DFT results

| Crystal | Space group | System | Method | DOS within ~0.4 eV of E_F [states/eV per atom] |
|---|---|---|---|---|
| MgLa2Y | C2/m | neutral La vacancy (13-fold site), 32-atom cell | optPBE-vdW | 1.372 |